Computed values

rhombohedral AsGaInP in R3m, No. 160 by HSE06+SOC -> equilibrium electron-hole pair density of the undoped crystal at 300 K 1.3e+13 cm^-3, equilibrium electron-hole pair density of the undoped crystal at 600 K 1.8e+16 cm^-3, equilibrium electron-hole pair density of the undoped crystal at 900 K 2.9e+17 cm^-3
As2Se3 in R-3m by HSE06+SOC -> equilibrium electron-hole pair density of the undoped crystal at 600 K 3.2e+16 cm^-3, equilibrium electron-hole pair density of the undoped crystal at 900 K 8.8e+17 cm^-3
cubic AsPPt in P2$_1$3, No. 198 by r2SCAN+SOC (remark: The undoped crystal's own electrons and holes change the coefficient by 10 μV/K or more up to 10¹⁸ per cm³ at 900 K, and the second set's often at heavier doping and lower temperature too. Those values hang on the gap, and on giving electrons and holes the same relaxation time. r2SCAN usually makes a gap too narrow. HSE06 gives these bands a gap of 1.10 eV) -> equilibrium electron-hole pair density of the undoped crystal at 600 K 2.4e+16 cm^-3, equilibrium electron-hole pair density of the undoped crystal at 900 K 8.2e+17 cm^-3
triclinic S$_3$Sb$_3$Se in P$\bar{1}$, No. 2 by HSE06+SOC -> equilibrium electron-hole pair density of the undoped crystal at 300 K 2.2e+21 cm^-3, equilibrium electron-hole pair density of the undoped crystal at 600 K 2.2e+21 cm^-3, equilibrium electron-hole pair density of the undoped crystal at 900 K 2.2e+21 cm^-3